Calculations on orthorhombic BaN4 [#62] with DFT (r2SCAN) yield an absolute reflectance anisotropy between polarizations at 532 nm of 15 points. With DFT (r2SCAN), we obtain for trigonal Pd2PtAl6 [#164] an absolute reflectance anisotropy between polarizations at 532 nm of 0 points.